(0001) face of alpha-quartz SiO2 bearing 9.7 geminal silanols per square nanometer, etch step (*O)2SiF2 + PF5(g) → (*O)SiF3 + *OPF4 (PF5 breaking the Si-O back bond), 1.44 nm² cell by HSE06-D3(BJ)//r2SCAN+rVV10 with a ωB97M-V cluster correction (remark: not checked against measurements) => reactant adsorption energy (negative if bound) -0.39 eV, energy change on forming the product from the separated reactants 2.20 eV
the reaction AlHCl2* → AlHCl* + Cl* on Al-terminated Al3Ti(110) by rev-vdW-DF2 (remark: this method missed its lab check) => intrinsic activation energy of the surface step, from the adsorbed reactant 0.33 eV, transition-state energy relative to the gas-phase reactant -1.62 eV
wurtzite Zn0.67Mg0.33O with Y on 12.5% of the cation sites and compensating vacancies on 6.25% of the cation sites, stress-free, one quasi-random Zn23Mg16Y6O48 cell by PBEsol (remark: not checked against measurements) => kt^2 14.4 %
defect complex of an oxygen vacancy and an added nitrogen atom near the a-SiO2/a-InGaZnO4 heterointerface, 1.3 Å into the amorphous InGaZnO4 from interface 1 by HSE06 (remark: one site in one model; the glass itself may hold the carrier; this method missed its lab check) => ε(0/-1) − E_VBM, a-InGaZnO4 2.16 eV
SiO2 on Si0.75Ge0.25(001) strained to Si, Si dangling bond (backed by two Si and one Ge, a centre of the Pb family) near the interface, 0.9 Å into the Si0.75Ge0.25 from interface 1, total charge 0, reaction: Si-H + HF → Si-F + H2 by HISS + transition-state theory with a kT/h prefactor (remark: one path at one site in one model; not checked against measurements) => log10 kf (kf in s⁻¹, ZPE-corrected) at 125 °C -7.7, log10 kf (kf in s⁻¹, ZPE-corrected) at 400 °C 0.9
gaseous HfF4(C2H4)⁻, doublet, anion of: (ethylene)tetrafluorohafnium by ωB97X-D3(BJ) => min ∠F-Hf-F 93 degrees, maximum F–Hf–F valence angle 170 degrees
Cu(100) (clean surface), ordered monolayer of the phosphonic acid C2H7O3P (R-PO(OH)2 → RPO3H* + ½ H2, R = ethyl), 3.94 molecules per nm², 1 per cell by optB88-vdW on rev-vdW-DF2 geometries (remark: not checked against measurements) => average reaction energy per adsorbate (uncoated surface and gas as reference, negative = favourable) -1.95 eV
bare (110) face of tungsten, TaCl5 adsorbed on a full inhibitor layer of aniline (bound by aniline → C6H6N* + ½ H2; 2.0 per nm²), 1.48 nm² cell by transition-state theory on r2SCAN+rVV10 (remark: not checked against measurements; the inhibitors move aside, over an unknown barrier; with estimated vibrations) => Arrhenius desorption activation energy of the intact molecule at 400 °C 2.58 eV, log₁₀ of the Arrhenius prefactor for desorption of the intact molecule, in s⁻¹, at 400 °C 17.8, log10 of the molecular desorption rate constant in s⁻¹ at 250 °C -7.0, log10 of the molecular desorption rate constant in s⁻¹ at 400 °C -1.5, log10 of the molecular desorption rate constant in s⁻¹ at 550 °C 2.0
amorphous phase of In-Ga-Zn-O with 1:2:1 cation stoichiometry, In atom (bonded to 5 O at 2.01 to 2.23 Å), defect-free, quenched sample 4 by r2SCAN with semicore states (remark: such values missed their lab check, which had only other elements; a learned potential made the glass) => ¹¹⁵In nuclear quadrupole coupling constant (C_Q) -286 MHz
diamond cubic Si, nearest-neighbor C_{Si}–N_{i} pair, charge +1, Cs symmetry, local vibrational mode: the 4th highest of 5 by r2SCAN => harmonic wavenumber 581 cm-1, ν̃_harm (¹⁴N → ¹⁵N at the defect's N) 580 cm-1, harmonic vibrational wavenumber after ¹²C → ¹³C isotopic substitution of the defect's C 565 cm-1
Ga-Zn-O in the amorphous phase (Ga:Zn at. ratio 2:1), Ga atom (bonded to 4 O; 2.96 Å from the defect) at an O vacancy holding one H (charge +1; as H on metal; the missing O was bonded to 3 Ga; nearest metals Ga at 1.9 Å, Ga at 2.4 Å, Ga at 2.6 Å, Ga at 3.0 Å and Zn at 3.3 Å) by r2SCAN (remark: such values missed their lab check; a learned potential made the glass; includes a lasting rearrangement of the glass) => ⁷¹Ga quadrupolar coupling constant C_Q 19.8 MHz, EFG asymmetry parameter η 0.89
4H-SiC [P63mc], Pd on Si's site, in its lowest form at each charge by HSE06 (remark: not checked against measurements) => hydrostatic strain-induced shift in formation energy for charge state q = -1 at ΔV/V = -1.5%, with EF at the valence band maximum 161 meV, hydrostatic strain-induced shift in formation energy for charge state q = -1 at ΔV/V = +1.5%, with EF at the valence band maximum -157 meV, strain-induced shift in formation energy under -2% in-plane biaxial strain on (001), q = -1, EF = E_VBM 283 meV, strain-induced shift in formation energy under +2% in-plane biaxial strain on (001), q = -1, EF = E_VBM -470 meV, E_form(ε = -1%) − E_form(ε = 0), uniaxial σ ∥ [100], q = -1, EF = EV, lowest-energy orientation 3 meV, E_form(ε = +1%) − E_form(ε = 0), uniaxial σ ∥ [100], q = -1, EF = EV, lowest-energy orientation -113 meV
CH3N(C)CH2CNCH3 adsorbed on Co(0001) by rev-vdW-DF2 => net charge of the adsorbed species by Bader analysis -0.85 e, adsorbate-induced work function change, one adsorbate per 0.85 nm² -1.75 eV, highest harmonic vibrational frequency of the adsorbate 3033 cm-1
interstitial hydrogen near the interface between amorphous Al2O3 and the underlying amorphous InGa3Zn2O8, 4.1 Å into the amorphous Al2O3 from interface 2, bonded to 1 O at charge +1, bonded to 2 Al at charge -1, Fermi level at the VBM of amorphous InGa3Zn2O8, against H2 molecules by r2SCAN (remark: one site in one model; its depth differs with its charge; not checked against measurements) => ΔHf (q = -1) 3.42 eV
3-atom Sb cluster on bare NiSi(010), in the setting Pnma, whose b is the shortest axis, lowest form found, including any reaction with the surface by r2SCAN+rVV10 (remark: this method missed its lab check; may include a change of the surface itself; it reacts with the surface, and a lower structure may well be missing; the thin slab distorts; the surface is metastable, as it has a lower form) => per-atom dissociation energy of the supported cluster into isolated adatoms -0.13 eV
Mg in place of one Si atom 2.7 Å below the Si-terminated IrSi(011) surface, axes b < a < c by rev-vdW-DF2 => Δz of Mg from the topmost clean-surface atoms (positive outward) -2.47 angstrom, Mg offset from the lattice site 0.24 angstrom, shortest d(Mg–Ir) 2.53 angstrom, shortest d(Mg–Si) 2.84 angstrom, Bader net atomic charge Q(Mg) 1.51 e, maximum atomic displacement d_max in the host 0.39 angstrom